1. Cd4S2SeTe (P3m1, No. 156): MACE-MPA-0 (machine-learned potential) bulk modulus 41 GPa
2. CaPd5 (P6/mmm, No. 191): r²SCAN+rVV10 bulk modulus 136 GPa